Calculated properties

Formula; Symmetry; Method; Result; measured
GaMnV6; R-3m; r2SCAN; "crystal density 6.87 g/cm3; energy relative to the most stable decomposition products 65 meV atom⁻¹; cohesive energy per atom 4.40 eV/atom; density of states at the Fermi level 0.82 per eV per atom"; -
Cu7S4; Pnma; HSE06; "crystal density 5.54 g/cm3; energy relative to the most stable decomposition products 19 meV atom⁻¹"; density 5.68 g/cm³ (anilite, X-ray density)
HoKO2; R-3m; r2SCAN; "crystal density 6.22 g/cm3; energy relative to the most stable decomposition products -156 meV atom⁻¹"; density 6.15 g/cm³ (α-NaFeO2 type, X-ray density)
O2TeY2; I4/mmm; r2SCAN; "crystal density 5.84 g/cm3; energy relative to the most stable decomposition products -108 meV atom⁻¹; cohesive energy per atom 6.49 eV/atom"; -
C14 Laves phase BaMg2; -; r2SCAN; "crystal density 3.04 g/cm3; energy relative to the most stable decomposition products -25 meV atom⁻¹; cohesive energy per atom 1.91 eV/atom; density of states at the Fermi level 0.82 per eV per atom"; -
Sc2Tc3Si4; P21/c; r2SCAN; "crystal density 6.14 g/cm3; energy relative to the most stable decomposition products -112 meV atom⁻¹; cohesive energy per atom 5.87 eV/atom; density of states at the Fermi level 0.50 per eV per atom"; -
AlFe5Si4; P4/mmm; r2SCAN; "crystal density 6.71 g/cm3; energy relative to the most stable decomposition products 18 meV atom⁻¹; cohesive energy per atom 4.84 eV/atom; density of states at the Fermi level 0.19 per eV per atom"; -
In5Mg3; I4/mmm; r2SCAN; "crystal density 5.71 g/cm3; energy relative to the most stable decomposition products 17 meV atom⁻¹; cohesive energy per atom 2.24 eV/atom; density of states at the Fermi level 0.36 per eV per atom"; -
SrBi2; C2/m; r2SCAN+rVV10; "crystal density 7.58 g/cm3; energy relative to the most stable decomposition products 114 meV atom⁻¹; cohesive energy per atom 2.96 eV/atom; density of states at the Fermi level 0.37 per eV per atom"; -
InSbSe; C2/m; r2SCAN+rVV10; "crystal density 6.13 g/cm3; energy relative to the most stable decomposition products 88 meV atom⁻¹; cohesive energy per atom 3.05 eV/atom; density of states at the Fermi level 0.28 per eV per atom"; -
CuC2O2N4H; P212121; r2SCAN+rVV10; "crystal density 2.56 g/cm3; energy relative to the most stable decomposition products 504 meV atom⁻¹; cohesive energy per atom 4.68 eV/atom"; -
In3PSeTe2; Pmn21; r2SCAN+rVV10; "crystal density 5.41 g/cm3; cohesive energy per atom 3.18 eV/atom; density of states at the Fermi level 0.005 per eV per atom"; -
BiCe2Te; P4/mmm; r2SCAN+rVV10; "crystal density 7.49 g/cm3; energy relative to the most stable decomposition products -4 meV atom⁻¹; cohesive energy per atom 4.87 eV/atom; density of states at the Fermi level 0.68 per eV per atom"; -
NTiV; P4/nmm; r2SCAN; "crystal density 5.69 g/cm3; energy relative to the most stable decomposition products -23 meV atom⁻¹; cohesive energy per atom 6.06 eV/atom; density of states at the Fermi level 0.43 per eV per atom"; -
MgO10V4; P21/m; r2SCAN; "crystal density 3.44 g/cm3; energy relative to the most stable decomposition products 51 meV atom⁻¹; cohesive energy per atom 5.86 eV/atom"; -
LaMgCu2; P63/mmc; r2SCAN; "crystal density 5.78 g/cm3; energy relative to the most stable decomposition products 29 meV atom⁻¹; cohesive energy per atom 3.51 eV/atom; density of states at the Fermi level 0.74 per eV per atom"; -